Computed values

Compound & Space group & Method & Energy relative to the composition-weighted average of Ga3AlP3As and In3AlP3As in their R3m forms [meV per atom] \\
\hline
monoclinic InGa2AlP3As & Cm & SevenNet-l3i5 (machine-learned potential) & 5.730 \\